SiH3Cl on the Si-terminated (110) surface of Mo3Si precovered with 17.0 O/nm², A = 1.35 nm² by RPBE//rev-vdW-DF2 (remark: the same calculation in rev-vdW-DF2 missed its lab check on clean surfaces; the surface itself rearranges; the layer rearranges into a lower form than its reference; it may split as it lands; the search may have missed a lower arrangement of the layer; may include a further rebuilding of the surface; it binds differently on the clean surface) -> coverage-induced change in adsorption energy from the clean surface (positive if weaker) 1.03 eV
silanol-terminated SiO2 (α-cristobalite, (101) face) with 4.9 single ≡Si–OH sites per nm², surface O atom (bonded to Si, and to Ga of the adsorbate; 0.4 Å below the adsorbate-free surface's top heavy atom) beside the adsorbed product of the step O-GaMe2* + NH3 → O-GaMe(NH2)* + CH4 (earlier: GaMe3 binds at O-H and loses Me as CH4), surface coverage 0.61 nm⁻² by PBEsol ΔSCF on r2SCAN+rVV10 geometries (remark: its lab check passed, but had no case like this; the product may have lower forms) -> O 1s core ionization energy (relative to the vacuum level of the surface with no adsorbate, calibrated using one experimental peak) 536.97 eV, O 1s relative binding energy (substrate line set to zero) -0.97 eV
Si-terminated HfSi(210) (lattice constants b < c < a) with adsorbed CHCHCHCHC by r2SCAN+rVV10//rev-vdW-DF2 (remark: the same calculation in rev-vdW-DF2 missed its lab check) -> formation energy with CH4(g) and H2(g) as reference states 5.68 eV
wurtzite GaN (space group P63mc), B on Ga's site next to a vacancy of N, charge +3, Cs symmetry, local vibrational mode: the 3rd highest of 9, mostly of atoms other than the defect's B by PBEsol at r2SCAN's lattice -> wave number within the harmonic approximation 801 1/cm
formation of CH3* and OH* from CH3OH* on rhodium (111) precovered with PF3 at an areal density of 3.0 × 10¹⁴ cm⁻², A = 1.01 nm² by optB88-vdW//rev-vdW-DF2 (remark: not checked against measurements) -> reaction energy at infinite separation of the adsorbed species 0.06 eV
abstraction reaction SiF4 + GeH3 → SiF3 + GeH3F in the gas phase by transition-state theory with Eckart tunneling on PW6B95-D3(BJ)//ωB97X-D3(BJ) -> log10(k_∞/cm³ molecule⁻¹ s⁻¹) at 100 °C -34.4, log10(k_∞/cm³ molecule⁻¹ s⁻¹) at 200 °C -29.7, log10(k_∞/cm³ molecule⁻¹ s⁻¹) at 300 °C -26.7, log10(k_∞/cm³ molecule⁻¹ s⁻¹) at 400 °C -24.5
N2H4 adsorbed on Ru(0001) precovered with hexafluoroacetylacetonate at 1.3 per nm², 1.59 nm² cell, hfac: hexafluoroacetylacetonate by optB88-vdW//rev-vdW-DF2 (remark: the same calculation in rev-vdW-DF2 missed its lab check on clean surfaces) -> adsorbate binding energy (negative = attractive) -2.46 eV
bond scission in SiFN(CH3)2* to give N(CH3)2* and SiF* on NiSi(010) with a mixed Ni–Si termination (axis convention b < a < c) by optB88-vdW//rev-vdW-DF2 (remark: the same calculation in rev-vdW-DF2 missed its lab check) -> E_TS − E_IS, with the adsorbed reactant as initial state 0.30 eV
the reaction Ir(hfac)(CO)2(g) + 1/4 B2H6(g) → Ir(s) + 1/2 BH2OC(CF3)(CHC(CF3)(O))(g) + 1/2 Hhfac(g) + 2 CO(g), Hhfac: hexafluoroacetylacetone (enol), hfac: hexafluoroacetylacetonate by rev-vdW-DF2 (remark: this method missed its lab check, putting depositions too far uphill) -> reaction energy (electronic) 0.81 eV, free energy change of the reaction at 200 °C, 1 bar of each gas -0.54 eV, free energy change of the reaction at 300 °C, 1 bar of each gas -0.80 eV, free energy change of the reaction at 400 °C, 1 bar of each gas -1.06 eV
beta-Ga2O3 (space group C2/m), Zn-Li pair (Zn_Ga–Li_i), charge 0, on the Ga site with 6 O at 1.94 to 2.07 Å, atom: Li with 4 O at 1.81 to 2.11 Å, 1 Zn at 2.25 Å and 1 Ga at 2.33 Å, part of the defect by HSE06 ΔSCF on r2SCAN geometries (remark: such values missed their lab check, which had only other elements) -> Li 1s binding energy minus that of lithium substituting for gallium in charge state -2 1.32 eV
gaseous LaMe3, name: trimethyllanthanum by binary-encounter-Bethe (BEB) theory on G0W0 levels//ωB97X-D3(BJ) (remark: not checked against measurements) -> total electron ionization cross section at 70 eV 18.1 Å², total electron ionization cross section at 100 eV 17.0 Å², total electron ionization cross section at 200 eV 12.9 Å², total electron ionization cross section at 500 eV 7.31 Å², total electron ionization cross section at 1000 eV 4.36 Å²
amorphous oxide with a metal composition of In:Ga:Zn = 3:2:1, Ga atom (bonded to 4 O at 1.82 to 1.85 Å), no defects, quench #6 by LAK on r2SCAN geometries (remark: such values missed their lab check; a learned potential made the glass) -> ⁷¹Ga quadrupole coupling constant (C_Q) 15.8 MHz